Computed values

Task: estimate the HSE06-D3(BJ)//r2SCAN+rVV10 result for the reaction Zr-O-H* + InMe3 → Zr-O-InMe2* + CH4 (next cycle's ligand exchange; following O-H* + ZrCl4 → O-ZrCl3* + HCl and then O-ZrCl3* + H2O → O-ZrCl2(OH)* + HCl and then O-ZrCl2(OH)* + H2O → O-ZrCl(OH)2* + HCl and then O-ZrCl(OH)2* + H2O → O-Zr(OH)3* + HCl; the grafted Zr is bonded to one O and one OH of the surface) on OH-terminated α-cristobalite SiO2(101) with 4.9 OH nm⁻² as single silanols (simulation box cross-sectional area: 1.63 nm2).
Answer: calculated pre-reaction bandgap of the thin slab with surface states included 7.47 eV, ε_HOMO of the starting slab relative to the vacuum level -8.60 eV, energy of the slab's lowest unoccupied state relative to the vacuum level before reaction -1.13 eV and calculated thin-slab band gap including surface states at the transition state 5.25 eV

Q: What does r2SCAN+rVV10 give for the reaction Sn(NMe2)4 → Sn(NMe2)3* + NMe2* (dissociative adsorption) on bare anatase TiO2(101) (1.16 nm² cell) (remark: crowded by its periodic images)?
A: The calculated thin-slab band gap including surface states at the transition state is 1.01 eV.

Task: estimate the HSE06-D3(BJ)//r2SCAN+rVV10 result for the etch step (*Si)SiI3 → *SiI + SiI2(g) (SiI2 leaving; once the site has reacted with 2 HI) on Si(100)-(2×1):H with one H per dimer atom (simulation box with 1.18 nm² in-plane area) (remark: its k-points omit Γ, so the gap may be too wide).
Answer: calculated pre-reaction bandgap of the thin slab with surface states 2.22 eV, position of the slab's highest filled level prior to reaction, with the vacuum level set to zero -5.77 eV and slab LUMO energy vs. vacuum before the reaction step -3.55 eV

Q: What does r2SCAN+rVV10 give for the etch step Cl2(g) → Cl (on a further Ge) + Cl (on a further Ge), with the surface's Ge-Ge and Ge-Ge parted, and Ge-H formed (the first reaction of Cl2 near the Ge-Ge back bond of (*Ge)GeCl3; once the site has reacted with 2 HCl) on Ge(111) with a monolayer of H (one on each outermost Ge atom) (simulation box with 1.25 nm² in-plane area) (remark: its k-points omit Γ, so the gap may be too wide)?
A: The calculated pre-reaction bandgap of the thin slab with surface states is 1.04 eV, the calculated band gap of the thin slab at the transition state, including surface states is 0.09 eV and the calculated thin-slab band gap including surface states with the products adsorbed is 0.79 eV.

Q: What does r2SCAN+rVV10 give for the reaction O-AlEt2* + H2O → O-AlEt(OH)* + C2H6 (co-reactant's ligand exchange; following O-H* + AlEt3 → O-AlEt2* + C2H6; the grafted Al is bonded to two O of the surface) on hydroxylated HfO2(001) of the monoclinic phase, with 7.6 bridging OH groups per nm² (simulation box cross-sectional area: 1.06 nm2)?
A: The calculated pre-reaction bandgap of the thin slab with surface states included is 3.24 eV, the calculated thin-slab band gap including surface states at the transition state is 4.31 eV and the calculated HOMO–LUMO gap of the thin slab after reaction (including surface states, any gaseous by-product removed) is 4.12 eV.

Q: What does HSE06-D3(BJ)//r2SCAN+rVV10 give for the etch step NF3(g) → F (on 1 Mg) + NF2 (on 3 Mg and 1 O), with the surface's O-Mg and Mg-O parted (NF3 breaking its N-F bond) on bare MgO(100) (1.41 nm² cell)?
A: The calculated pre-reaction bandgap of the thin slab with surface states is 4.86 eV, the position of the slab's highest filled level prior to reaction, with the vacuum level set to zero is -6.12 eV, the slab LUMO energy vs. vacuum before the reaction step is -1.26 eV, the calculated band gap of the thin slab at the transition state, including surface states is 2.96 eV and the calculated thin-slab band gap including surface states with the products adsorbed is 4.56 eV.

Task: estimate the HSE06-D3(BJ)//r2SCAN+rVV10 result for the etch step *GaF + HCl(g) → *GaF-Cl + H (on 1 N) (HCl splitting its H-Cl bond) on F/H-terminated GaN(10-10) (one F per surface Ga, one H per surface N) (simulation box with 0.99 nm² in-plane area).
Answer: calculated pre-reaction bandgap of the thin slab with surface states 3.85 eV, position of the slab's highest filled level prior to reaction, with the vacuum level set to zero -8.71 eV, slab LUMO energy vs. vacuum before the reaction step -4.86 eV, calculated band gap of the thin slab at the transition state, including surface states 3.85 eV and calculated thin-slab band gap including surface states with the products adsorbed 3.84 eV

Q: What does HSE06-D3(BJ)//r2SCAN+rVV10 give for the reaction Te (adatom) + P (top layer) → Te (top layer) + P (adatom) (incorporation of an adatom) on clean (110) surface of GaP (simulation box cross-sectional area: 1.25 nm2) (remark: its k-points omit Γ, so the gap may be too wide)?
A: The calculated gap of the thin slab with its surface states (with Te as an adatom) is 2.24 eV, the highest occupied level of the slab (with Te as an adatom, relative to vacuum) is -5.97 eV, the lowest unoccupied level of the slab (with Te as an adatom, relative to vacuum) is -3.73 eV, the calculated gap of the thin slab with its surface states (with Te in the top layer, and the P atom that it displaced as an adatom nearby) is 2.08 eV, the highest occupied level of the slab (with Te in the top layer, and the P atom that it displaced as an adatom nearby, relative to vacuum) is -5.81 eV and the lowest unoccupied level of the slab (with Te in the top layer, and the P atom that it displaced as an adatom nearby, relative to vacuum) is -3.74 eV.

Task: estimate the HSE06-D3(BJ)//r2SCAN+rVV10 result for the reaction As (adatom) + P (top layer) → As (top layer) + P (adatom) (incorporation of an adatom) on clean (110) surface of GaP (simulation box cross-sectional area: 1.25 nm2) (remark: its k-points omit Γ, so the gap may be too wide).
Answer: calculated gap of the thin slab with its surface states (with As as an adatom) 1.44 eV, highest occupied level of the slab (with As as an adatom, relative to vacuum) -5.83 eV, lowest unoccupied level of the slab (with As as an adatom, relative to vacuum) -4.38 eV, calculated gap of the thin slab with its surface states (with As in the top layer, and the P atom that it displaced as an adatom nearby) 1.43 eV, highest occupied level of the slab (with As in the top layer, and the P atom that it displaced as an adatom nearby, relative to vacuum) -5.90 eV and lowest unoccupied level of the slab (with As in the top layer, and the P atom that it displaced as an adatom nearby, relative to vacuum) -4.47 eV

Q: What does HSE06-D3(BJ)//r2SCAN+rVV10 give for the etch step (*N)SiF3 + CH3F(g) → *N(CH3) + SiF4(g) (CH3F breaking the last Si-N back bond; once the site has reacted with 2 HF) on amorphous Si3N4 with 4.3 F and 4.3 NH per nm² (at the Si that starts bonded to F at 1.57, F at 1.58, F at 1.58 and N at 1.67 Å, whose 1.67 Å bond breaks, 1.16 nm² cell) (remark: its edge-sharing tetrahedra may be unusually reactive; one patch of a glass that a learned potential made; one site of one small amorphous model; the surface is metastable, as it has a lower form)?
A: The calculated HOMO–LUMO gap of the thin slab after the step (including surface states, any gaseous product removed) is 5.06 eV, the highest occupied orbital energy ε_HOMO of the slab relative to E_vac (post-step, any volatile product removed) is -6.40 eV and the E_LUMO − E_vac of the slab (after the step, any gaseous product desorbed) is -1.34 eV.

Task: estimate the HSE06-D3(BJ)//r2SCAN+rVV10 result for the etch step H2O2(g) → H2O (near the surface, with no covalent bond to it) + O (on a further Ge and its neighbour Si), with the surface's Ge-Si parted (the first reaction of H2O2 near the Si-Si back bond of (*GeH)(*Si)2SiH) on (2×1) Si0.5Ge0.5(100) with one hydrogen atom chemisorbed on each atom of the surface dimers (near the site: one Si that starts bonded to Si at 2.35, Ge at 2.38, Ge at 2.40 and Ge at 2.41 Å, 1.22 nm² cell) (remark: its k-points omit Γ, so the gap may be too wide; one random arrangement of the alloy).
Answer: calculated pre-reaction bandgap of the thin slab with surface states 2.07 eV, position of the slab's highest filled level prior to reaction, with the vacuum level set to zero -5.27 eV, slab LUMO energy vs. vacuum before the reaction step -3.20 eV and calculated thin-slab band gap including surface states with the products adsorbed 0.62 eV

Task: estimate the HSE06-D3(BJ)//r2SCAN+rVV10 result for the etch step HBr(g) → Br (on 1 Zr) + H (on 1 O) (HBr splitting its H-Br bond, starting over Zr and O) on hydroxylated monoclinic ZrO2(001), with 7.5 bridging OH per nm² (1.07 nm² cell).
Answer: calculated pre-reaction bandgap of the thin slab with surface states 5.52 eV, position of the slab's highest filled level prior to reaction, with the vacuum level set to zero -7.86 eV, slab LUMO energy vs. vacuum before the reaction step -2.35 eV and calculated thin-slab band gap including surface states with the products adsorbed 4.69 eV

Q: What does HSE06-D3(BJ)//r2SCAN+rVV10 give for the etch step CH2F2(g) → CH2F (on 1 Al and 1 O) + F (on 1 Al) (CH2F2 breaking its C-F bond) on bare α-Al2O3(1-102) slab (simulation box with 1.22 nm² in-plane area)?
A: The calculated pre-reaction bandgap of the thin slab with surface states is 5.74 eV, the position of the slab's highest filled level prior to reaction, with the vacuum level set to zero is -7.38 eV, the slab LUMO energy vs. vacuum before the reaction step is -1.64 eV, the calculated band gap of the thin slab at the transition state, including surface states is 4.22 eV and the calculated thin-slab band gap including surface states with the products adsorbed is 5.72 eV.

Task: estimate the r2SCAN+rVV10 result for the reaction GaCl3(g) → GaCl2* + Cl* (dissociative adsorption; GaCl2 goes to the As atom and Cl to the Al atom) at two bonded surface atoms (bare Al and bare As) on clean AlAs(110) (1.36 nm² cell) (remark: its k-points omit Γ, so the gap may be too wide; the saddle may be that of another motion).
Answer: calculated thin-slab band gap including surface states at the transition state 1.89 eV

Task: estimate the HSE06-D3(BJ)//r2SCAN+rVV10 result for the etch step NF3(g) → F (on 1 Ga) + NF2 (on 1 Sb) (NF3 breaking its N-F bond) on bare GaSb(110) slab (simulation box with 1.58 nm² in-plane area) (remark: its k-points omit Γ, so the gap may be too wide).
Answer: calculated pre-reaction bandgap of the thin slab with surface states 1.67 eV, position of the slab's highest filled level prior to reaction, with the vacuum level set to zero -5.24 eV, slab LUMO energy vs. vacuum before the reaction step -3.57 eV, calculated band gap of the thin slab at the transition state, including surface states 1.44 eV and calculated thin-slab band gap including surface states with the products adsorbed 1.57 eV

Q: What does HSE06-D3(BJ)//r2SCAN+rVV10 give for the etch step *NH2 + *NH → *N + NH3(g) (NH3 forming from NH2 and a neighbouring NH; once the site has reacted with 3 HBr) on bare AlN(10-10) slab (simulation box with 0.93 nm² in-plane area)?
A: The calculated band gap of the thin slab at the transition state, including surface states is 3.61 eV, the calculated HOMO–LUMO gap of the thin slab after the step (including surface states, any gaseous product removed) is 3.25 eV, the highest occupied orbital energy ε_HOMO of the slab relative to E_vac (post-step, any volatile product removed) is -7.44 eV and the E_LUMO − E_vac of the slab (after the step, any gaseous product desorbed) is -4.19 eV.

Task: estimate the r2SCAN+rVV10 result for the etch step *SnBr + HBr(g) → *SnBr-Br + H (on 1 O) (HBr splitting its H-Br bond; once the site has reacted with 1 HBr) on bare (110)-oriented rutile SnO2 surface (simulation box with 1.29 nm² in-plane area) (remark: sensitive to the slab's thickness; the saddle covers only a later part of the step).
Answer: calculated band gap of the thin slab at the transition state, including surface states 0.94 eV

Q: What does HSE06-D3(BJ)//r2SCAN+rVV10 give for the reaction O-H* + Sn(tBu)(NMe2)3 → O-Sn(tBu)(NMe2)2* + HNMe2 (first ligand exchange) on amorphous InGaZnO4 surface with 6.9 OH groups per square nanometer (simulation box cross-sectional area: 1.16 nm2) (remark: one patch of a glass that a learned potential made)?
A: The calculated pre-reaction bandgap of the thin slab with surface states included is 3.00 eV, the ε_HOMO of the starting slab relative to the vacuum level is -6.69 eV, the energy of the slab's lowest unoccupied state relative to the vacuum level before reaction is -3.68 eV, the calculated thin-slab band gap including surface states at the transition state is 2.20 eV, the calculated HOMO–LUMO gap of the thin slab after reaction (including surface states, any gaseous by-product removed) is 2.97 eV and the position of the slab's highest filled level on the vacuum scale following the reaction and release of any volatile product is -5.76 eV.

Task: estimate the r2SCAN+rVV10 result for the etch step *AsH2 + *AsH → *As + AsH3(g) (AsH3 forming from AsH2 and a neighbouring AsH; once the site has reacted with 3 HF) on bare GaAs(110) slab (simulation box with 1.35 nm² in-plane area) (remark: its k-points omit Γ, so the gap may be too wide; the initial surface may have a lower form; the reference surface relaxed to a lower form).
Answer: calculated pre-reaction bandgap of the thin slab with surface states 1.77 eV

Task: estimate the HSE06-D3(BJ)//r2SCAN+rVV10 result for the etch step Br2(g) → Br (on 1 Ge) + Br (on 1 O) (Br2 breaking its Br-Br bond) on bare rutile GeO2(110) (1.07 nm² cell) (remark: may be too low, as electrons may enter the slab's coarsely sampled conduction band; sensitive to the slab's thickness).
Answer: calculated band gap of the thin slab at the transition state, including surface states 1.64 eV

Task: estimate the HSE06-D3(BJ)//r2SCAN+rVV10 result for the etch step *In + *OH + HF(g) + NH3(g) → *In-F + H2O(g) + NH3(g) (HF turning OH into H2O, with NH3 as the proton's relay) on hydroxylated bixbyite In2O3(111), with 3.4 bridging OH per nm² (1.78 nm² cell).
Answer: calculated pre-reaction bandgap of the thin slab with surface states 2.70 eV, position of the slab's highest filled level prior to reaction, with the vacuum level set to zero -6.47 eV, slab LUMO energy vs. vacuum before the reaction step -3.77 eV, calculated HOMO–LUMO gap of the thin slab after the step (including surface states, any gaseous product removed) 2.66 eV, highest occupied orbital energy ε_HOMO of the slab relative to E_vac (post-step, any volatile product removed) -6.56 eV and E_LUMO − E_vac of the slab (after the step, any gaseous product desorbed) -3.90 eV

Task: estimate the HSE06-D3(BJ)//r2SCAN+rVV10 result for the etch step (*C)3Si(OH) + H2O(g) + H2O(g) → (*C)2Si(OH)2 + *CH + H2O(g) (H2O breaking the Si-C back bond, with a second H2O as the proton's relay) on 4H-SiC(0001) slab whose top-layer Si atoms are each capped with a single H (simulation box with 0.98 nm² in-plane area) (remark: on the hexagonally stacked one of this polytype's two terraces).
Answer: calculated pre-reaction bandgap of the thin slab with surface states 3.42 eV, position of the slab's highest filled level prior to reaction, with the vacuum level set to zero -6.41 eV and slab LUMO energy vs. vacuum before the reaction step -2.99 eV

Task: estimate the HSE06-D3(BJ)//r2SCAN+rVV10 result for a neutral Sb atom on N's site in clean 2×2-reconstructed AlN(0001) with aluminum adatoms (simulation box cross-sectional area: 1.00 nm2) (remark: includes a rearrangement of the surface; its k-points omit Γ, so the gap may be too wide).
Answer: calculated gap of the thin slab with its surface states with Sb in the second atomic layer 1.72 eV, E_HOMO (vs. vacuum), Sb in the first subsurface atomic layer -4.97 eV, LUMO of the slab with Sb in the second atomic layer vs. vacuum -3.25 eV, calculated gap of the thin slab with its surface states (with Sb in the fourth atomic layer) 1.62 eV, highest occupied level of the slab (with Sb in the fourth atomic layer, relative to vacuum) -4.52 eV and lowest unoccupied level of the slab (with Sb in the fourth atomic layer, relative to vacuum) -2.90 eV

Q: What does HSE06-D3(BJ)//r2SCAN+rVV10 give for the reaction PH2C(CH3)3(g) → PHC(CH3)3* + H* (dissociative adsorption; PHC(CH3)3 goes to the In atom and H to the P atom) at two top atoms that face each other across a trough (bare In and bare P) on clean (110) surface of InP (simulation box cross-sectional area: 1.47 nm2) (remark: its k-points omit Γ, so the gap may be too wide)?
A: The calculated pre-reaction bandgap of the thin slab with surface states included is 2.37 eV, the ε_HOMO of the starting slab relative to the vacuum level is -5.83 eV, the energy of the slab's lowest unoccupied state relative to the vacuum level before reaction is -3.46 eV, the calculated thin-slab band gap including surface states at the transition state is 2.27 eV and the calculated band gap of the thin slab with adsorbed products (surface states included) is 2.19 eV.